Computed values

bare, unpassivated (100) TiN, Ti atom (bonded to 4 Cl, and to N of the surface) of intact adsorbed TiCl4, adsorption density 0.86 nm⁻²
functional: r²SCAN ΔSCF on r²SCAN+rVV10 geometries
remark: its lab check passed, but had no case like this; its calibration, in a metal, may not carry over; less sure for a transition metal in a compound
core-level Ti 2p3/2 binding energy (from the Fermi level, calibrated to one measured line): 454.84 eV

zinc-blende ZnSe, silicon at the selenium position (SiSe)
functional: r²SCAN with HSE06 band edges
remark: a charge may not be stable; an unsure finite-size correction; may be too deep; the host's gap may be too narrow
transition level above valence band (+4/+2): 0.20 eV
transition level below conduction band (+4/+2): 2.22 eV

MoSi2 [I4/mmm], C11b structure, in shear on (011) along [100], other stresses relaxed
functional: RPBE
remark: not checked against measurements; in r2SCAN an instability sets in before the peak
engineering shear strain at the peak stress: 17.5 %

gaseous SiBr(NMe2)3⁻, doublet, anion of: bromotris(dimethylamino)silane
functional: ωB97X-D3(BJ)
remark: the ion is at best metastable
Hirshfeld charge on the Si atom: 0.33 e
Hirshfeld charge on the Br atom: -0.58 e
Hirshfeld charge on each dimethylamido ligand: -0.25 e
Hirshfeld spin population on the Si atom: 0.55
Hirshfeld spin population on the Br atom: 0.17
lowest Hirshfeld spin population on one dimethylamido ligand: 0.08

conversion of adsorbed C2H4 and adsorbed oxygen into adsorbed CH2CH and adsorbed OH on Ir(211)
functional: harmonic transition-state theory on RPBE//rev-vdW-DF2
log10 of the forward rate constant in s⁻¹ (200 °C, per site at unit coverages): -4.1
log10 of the forward rate constant in s⁻¹ (300 °C, per site at unit coverages): -1.1
log10 of the forward rate constant in s⁻¹ (400 °C, per site at unit coverages): 1.0
log10 of the backward rate constant in s⁻¹ (300 °C, per site at unit coverages): -1.6

amorphous InGaZnO4 cooled from the melt at 3 K/ps, Ga atom (bonded to 4 O; 3.47 Å from the defect) at an O vacancy holding one H (charge +1; as H on metal; the missing O was bonded to 3 In; nearest metals In at 1.9 Å, In at 2.2 Å, In at 2.3 Å, Ga at 2.9 Å and Ga at 3.5 Å)
functional: r²SCAN
remark: not checked against measurements; a learned potential made the glass; without the cell's charged background, about 0.2 eV higher per unit of positive charge; with the core hole its sign may differ
initial-state Ga 1s binding-energy shift (relative to its element's mean in the defect-free film): 0.01 eV
initial-state Ga 1s binding-energy shift (relative to the same atom without the defect): 0.00 eV

dissociative attachment process e + SeO2(OH) → O + SeO(OH)⁻ in the gas phase
functional: B2GP-PLYP-D3(BJ)//ωB97X-D3(BJ)
remark: not checked against measurements
thermochemical threshold energy at 0 K: 1.03 eV

Mg substitutional at the Si site of freestanding single-layer MoSi2N4
functional: HSE06
remark: such sites, shapes and spins missed their lab check
net spin moment (charge 0): 0.0 μB
distance from the Mg atom to its nearest neighbour, N (charge 0): 1.94 Å
Bader charge of the Mg atom (charge 0): 1.71 e
net spin moment (charge -1): 1 μB
distance from the Mg atom to its nearest neighbour, N (charge -1): 1.93 Å
Bader charge of the Mg atom (charge -1): 1.69 e